{"compound": "the reaction cyclo[CH2CHCHCH2CHCHCHCH]* + O* → cyclo[CH2CHCHCHCHCHCHCH]* + OH* on Rh(100)", "method": "r²SCAN+rVV10//rev-vdW-DF2", "remark": "not checked against measurements", "reaction energy with each species adsorbed separately [eV]": -0.54}
{"compound": "atomic N adsorbed on GaN(10-10), with one NH2 on each top Ga and one H on each top N", "system": "areal density of adsorbates: 1.01 nm⁻²", "method": "HSE06-D3//r²SCAN+rVV10", "remark": "not checked against measurements; at best metastable, as a reacted form is lower in r2SCAN+rVV10", "adsorption energy, defined as E(adsorbate/surface) − E(surface) − E(free adsorbate) [eV]": -1.34, "adsorption energy with respect to 1/2 N₂(g) [eV]": 3.56}
{"compound": "gas-phase ligand exchange between Zr(CH₃)₃Cl and Al(CH₃)₃ to form Zr(CH₃)₄ and Al(CH₃)₂Cl", "method": "collision-limit rate theory on PW6B95-D3(BJ)//ωB97X-D3(BJ)", "remark": "not checked against measurements; no saddle was found, and the real rate may be far lower", "log10 of an upper limit on the rate constant (cm³ molecule⁻¹ s⁻¹) at 100 °C in the high-pressure limit": -15.0, "log10 of an upper limit on the rate constant (cm³ molecule⁻¹ s⁻¹) at 200 °C in the high-pressure limit": -13.6, "log10 of an upper limit on the rate constant (cm³ molecule⁻¹ s⁻¹) at 300 °C in the high-pressure limit": -12.7, "log10 of an upper limit on the rate constant (cm³ molecule⁻¹ s⁻¹) at 400 °C in the high-pressure limit": -12.1}
{"compound": "a free-standing (101) film of 6 cation layers cut from tetragonal (P42/nmc) Hf0.5Zr0.5O2", "system": "indexed on a 3.6 × 3.6 × 5.2 Å cell, Hf and Zr in alternate planes, with 2 H2O taken up on each face per 45 Å² cell", "method": "LDA on r²SCAN+rVV10 geometries", "remark": "not checked against measurements", "energy with respect to the bulk monoclinic (P21/c) phase and isolated H₂O at 0 K [meV per cation]": 139.7}
{"compound": "β-Si₃N₄(0001) (NH₂: 6.0/nm², NH: 6.0/nm²)", "system": "reaction N-InMe2* + N2H4 → N-InMe(NHNH2)* + CH4 (co-reactant's ligand exchange; following N-H* + InMe3 → N-InMe2* + CH4; the grafted In is bonded to one N and two NH2 of the surface), simulation box cross-sectional area: 1.50 nm2", "method": "r²SCAN+rVV10", "remark": "other bonds change too", "zero-point correction to the barrier height measured from the adsorbed reactants [eV]": -0.15}
{"compound": "gallium monoarsenide", "system": "Cu_Ga–Ga_As complex, ground-state structure at each charge state q", "method": "HSE06", "remark": "the spin is unsure; it may have changed its form", "(0/-1) transition level above the valence band maximum under -2% biaxial (001) in-plane strain, for the lowest-energy orientation [eV]": 0.370}
{"compound": "a-InGaZnO (In:Ga:Zn = 1:1:2)", "system": "O atom (bonded to 1 In, 1 Ga and 1 Zn; 2.75 Å from the defect) at interstitial H (charge +1; as a hydroxyl; nearest metals Zn at 2.3 Å, Zn at 2.4 Å, Ga at 2.8 Å, Zn at 3.1 Å and Ga at 3.2 Å)", "method": "r²SCAN", "remark": "not checked against measurements; a learned potential made the glass; without the cell's charged background, about 0.2 eV higher per unit of positive charge; with the core hole its sign may differ", "initial-state oxygen 1s core-electron binding energy minus its mean value in the film without defects [eV]": 0.24, "initial-state O 1s core-level binding energy shift relative to the same atom in the defect-free structure [eV]": -0.01}
{"compound": "monolayer hexagonal BN (h-BN), freestanding", "system": "one impact of a neutral 5 eV F atom, normally incident, impact parameters 0.71 Å (B, at the top) and 0.73 Å (N, at the top), 0 K, depth zero at the highest host atom, positive inward, negative outward", "method": "r²SCAN molecular dynamics", "remark": "one trajectory, not a mean", "ΔPE at 115 fs [eV]": 1.48, "ΔPE at 156.8 fs [eV]": 1.85, "ΔPE at 198.7 fs [eV]": 1.16}